Simulation summary

* the gas-phase reaction BMe2(SiH3) → BMe2 + SiH3: a collision-limit estimate on CCSD(T)//PBE0-D3(BJ) (remark: not checked against measurements) log10 of the upper limit to the high-pressure-limit rate constant (s⁻¹) at 200 °C -20.0, log10 of the upper limit to the high-pressure-limit rate constant (s⁻¹) at 300 °C -13.3, log10 of the upper limit to the high-pressure-limit rate constant (s⁻¹) at 400 °C -8.6
* thermal ALD of Cu on Cu(111) from Cu(P(CH3)3)(acac), then O3, then H2, doses: 10 Pa for 2 s then 100 Pa for 10 s then 100 Pa for 10 s, with 5 s purges, acac: acetylacetonate: a mean-field microkinetic model on RPBE//rev-vdW-DF2 (worse than guessing on published processes) (remark: this model missed its lab check; the model has no sink for the precursor's carbon, so any that stays limits growth; saturation is unsure, as dense layers rebuild the surface; no growth of Cu, with solid CuO favoured; that may be false, as this functional puts deposition too far uphill) net growth per cycle (GPC) of Cu at 100 °C 0.00 atoms/nm², net growth per cycle (GPC) of Cu at 200 °C 0.00 atoms/nm²
* ZrC [Fm-3m], Co migration by the vacancy mechanism, on C's site, paired with a vacancy of C: optB86b-vdW on r²SCAN geometries (remark: the same calculation in r2SCAN missed its lab check) Q at fixed vacancy concentration 1.72 eV
* zirconium-doped rutile GeO₂ (P42/mnm), 4.17% Ge-site substitution, 1.5×10²¹ cm⁻³, periodic array of neutral dopants, at the undoped r2SCAN lattice, no spin-orbit coupling: HSE06 on r²SCAN geometries (remark: not checked against measurements) average energy of the second-lowest Zr d state in the conduction band above the valence-band edge 6.46 eV, lowest energy of the second-lowest Zr d-like level lying in the conduction band, measured from the valence-band maximum 6.33 eV, upper edge of the second-lowest Zr d resonance in the conduction band relative to the VBM 6.53 eV, occupation of the second-lowest Zr d level in the conduction band 0.0 %, Zr character of the second-lowest Zr d resonance in the conduction band 57 %
* Ir3Ta [Pm-3m], L12 structure: r2SCAN Bader charge of Ir on the site with 8 Ir and 4 Ta neighbors -0.59 e, Bader charge of Ta on the site beside 12 Ir 1.77 e
* β-Ga₂O₃ [C2/m], complex of Be on the Ga site and a missing O atom (Be(Ga)–v(O)), on the Ga site with 4 O neighbours at a mean 1.84 Å and the O site with 3 Ga neighbours at a mean 1.91 Å, net spin 1 μB at charge 0 and 0 μB at charge -1, in a metastable form at charge -1: r2SCAN (remark: one charge is never the lowest (negative U); from an extrapolated curve; such barriers missed their lab check, and real ones can be far lower) classical electron capture barrier at charge 0 from the configuration coordinate diagram 0.33 eV, Marcus-theory energy barrier to electron capture, initial charge 0 0.34 eV
* SiO₂/GaN(11̄00), Ga atom (bonded to 3 N at 1.91 to 1.95 Å; 1.9 Å from the defect's centre; 3.5 Å into the GaN from the interface) at an N vacancy (charge +1; 4.4 Å into the GaN from the interface) in a stack: PBEsol ΔSCF on HSE06 geometries (remark: atoms' shifts narrowly missed their lab check; one small model of the interface) Ga 2p core-level shift relative to the mean binding energy inside defect-free GaN 0.55 eV, initial-state Ga 2p CLS vs. the mean line of the defect-free GaN interior 0.92 eV, Ga 2p final-state shift vs. the average peak position in the interior of the pristine GaN -0.37 eV
* La₂O₃(0001) (hexagonal), starting from the bare surface, with 1.7 O per square nanometre exchanged for 2 Br apiece, 1.20 nm² cell: RPBE//r²SCAN+rVV10 ΔV_vac relative to the unmodified surface, referenced to the bulk-like potential in the slab interior 1.39 eV
* bare C54-phase TiSi₂(001), surface Ti atom (bonded to H and 8 Si, and to B of the adsorbate; level with the adsorbate-free surface's top heavy atom) beside intact adsorbed BH3, coverage 0.64 per nm²: RPBE ΔSCF on r²SCAN+rVV10 geometries (remark: its lab check passed, but had no case like this; the thin slab distorts; the surface is metastable, as it has a lower form; a bond of the surface opens) Ti 2p3/2 core-level shift with respect to the substrate line 0.58 eV
* HfO₂(1̄11) in its monoclinic phase, terminated by 2.3 terminal and 2.3 bridging OH per square nanometre, with OH then replaced by Cl at a density of 3.1 per square nanometre, recoil ejection of Hf from the surface, kick along the outward normal to the Hf atom, which has 5 Hf-O and 2 Hf-Cl bonds to the surface and lies 1.83 Å below the highest atom, 1.31 nm² cell at 0 K: HSE06 on r²SCAN geometries (remark: not checked against measurements) vertical dissociation energy for removing a neutral hafnium atom at fixed geometry 24.66 eV
* pristine (111) facet of Pd, ordered monolayer of the amine C18H39N (R-NH2 → RNH2*, R = octadecyl), 5.09 molecules per nm², 1 per cell: BEEF-vdW on rev-vdW-DF2 geometries (remark: this kind of calculation missed its lab check; r2SCAN+rVV10's magnetism here may be an artefact; such changes were mostly too negative) ΔWF upon coating -3.16 eV
* amorphous In-Ga-O with In:Ga = 1:5, Ga atom (bonded to 4 O; 2.31 Å from the defect) at an O vacancy holding two H (charge +2; as one H on metal and a hydroxyl; the missing O was bonded to 3 Ga; nearest metals Ga at 1.9 Å, Ga at 2.2 Å, Ga at 2.3 Å, In at 3.5 Å and Ga at 3.7 Å): LAK on r²SCAN geometries (remark: such values missed their lab check; a learned potential made the glass) ⁷¹Ga quadrupole coupling constant (C_Q) 28.1 MHz